Calculations on one CO2 molecule in densified vitreous SiO₂ with r2SCAN+rVV10 (remark: not checked against measurements; the glass is a bond-switching model) yield a solution energy E_sol at the lowest-energy site (gas-phase reference, negative = bound, median over 5 simulation cells) of -0.24 eV and a solution energy E_sol including ZPE at the lowest-energy site (vs. the free gas, negative = bound, median of 5 cells) of -0.20 eV. With r2SCAN+rVV10, we obtain for one Ar atom in hydrogen-free silicon oxycarbide glass with 9 atomic percent carbon (simulated as Si₄₂C₁₀O₆₄) (remark: not checked against measurements; the glass is a bond-switching model) a solution energy E_sol at the lowest-energy site (gas-phase reference, negative = bound, median over 5 simulation cells) of -0.27 eV and a solution energy E_sol including ZPE at the lowest-energy site (vs. the free gas, negative = bound, median of 5 cells) of -0.26 eV. With PBE0-D3(BJ) on r2SCAN+rVV10 geometries, we obtain for one H2 molecule in carbon-doped oxide (SiCOH) with two CH3 for every three Si (amorphous Si₂₇C₁₈O₄₅H₅₄ model) (remark: not checked against measurements; the glass is a bond-switching model) a solution energy E_sol at the lowest-energy site (gas-phase reference, negative = bound, median over 5 simulation cells) of -0.13 eV. Calculations on one NH3 molecule in a-Si₄O₅N₂ with rev-vdW-DF2 on r2SCAN+rVV10 geometries (remark: not checked against measurements; a learned potential made the glass) yield a solution energy E_sol at the lowest-energy site (gas-phase reference, negative = bound, median over 5 simulation cells) of -1.06 eV. Calculations on one Kr atom in hydrogenated amorphous silicon carbonitride (SiCN:H) with 39% H (modelled as Si36N22C28H54) with r2SCAN+rVV10 (remark: not checked against measurements; the glass is a bond-switching model) yield a solution energy E_sol at the lowest-energy site (gas-phase reference, negative = bound, median over 5 simulation cells) of -0.26 eV and a solution energy E_sol including ZPE at the lowest-energy site (vs. the free gas, negative = bound, median of 5 cells) of -0.25 eV. Calculations on one N2 molecule in amorphous SiO₂ with one OH group per six Si atoms (Si₃₆O₇₅H₆ model) with r2SCAN+rVV10 (remark: not checked against measurements; the glass is a bond-switching model) yield a solution energy E_sol at the lowest-energy site (gas-phase reference, negative = bound, median over 5 simulation cells) of -0.29 eV and a solution energy E_sol including ZPE at the lowest-energy site (vs. the free gas, negative = bound, median of 5 cells) of -0.27 eV. With PBE0-D3(BJ) on r2SCAN+rVV10 geometries, we obtain for one CO molecule in carbon-bridged OSG (SiCOH) with bridging CH₂:O = 1:3 (model Si₃₂C₁₆O₄₈H₃₂) (remark: not checked against measurements; the glass is a bond-switching model) a solution energy E_sol at the lowest-energy site (gas-phase reference, negative = bound, median over 5 simulation cells) of -0.32 eV. With r2SCAN+rVV10, we obtain for one Ar atom in a-HfSiO₄ (remark: not checked against measurements; a learned potential made the glass) a solution energy E_sol at the lowest-energy site (gas-phase reference, negative = bound, median over 5 simulation cells) of -0.25 eV and a solution energy E_sol including ZPE at the lowest-energy site (vs. the free gas, negative = bound, median of 5 cells) of -0.24 eV. Calculations on one He atom in C₉₆H₅₄ model of a-C:H at 36 at% H with r2SCAN+rVV10 (remark: not checked against measurements; the glass is a bond-switching model) yield a solution energy E_sol at the lowest-energy site (gas-phase reference, negative = bound, median over 5 simulation cells) of -0.04 eV and a solution energy E_sol including ZPE at the lowest-energy site (vs. the free gas, negative = bound, median of 5 cells) of -0.02 eV. With rev-vdW-DF2 on r2SCAN+rVV10 geometries, we obtain for one N2 molecule in OSG network (SiCOH) of composition Si₃₀C₁₀O₅₅H₃₀ with a third as many CH3 groups as silicon atoms (remark: not checked against measurements; the glass is a bond-switching model; in some cells a structure isn't fully relaxed) a solution energy E_sol at the lowest-energy site (gas-phase reference, negative = bound, median over 5 simulation cells) of -0.22 eV. Calculations on one N2 molecule in hydrogenated amorphous silicon-carbon alloy (a-SiC:H) with 42 at.% H (model composition Si₄₀C₄₄H₆₀) with r2SCAN on r2SCAN+rVV10 geometries (remark: not checked against measurements; the glass is a bond-switching model) yield a solution energy E_sol at the lowest-energy site (gas-phase reference, negative = bound, median over 5 simulation cells) of 0.27 eV. Calculations on one HCl molecule in hydrogenated amorphous silicon, with 10% H (modelled as H12Si108) with r2SCAN+rVV10 (remark: not checked against measurements; a learned potential made the glass; for the intact gas, which may also react with the glass) yield a solution energy E_sol at the lowest-energy site (gas-phase reference, negative = bound, median over 5 simulation cells) of -0.17 eV and a solution energy E_sol including ZPE at the lowest-energy site (vs. the free gas, negative = bound, median of 5 cells) of -0.14 eV.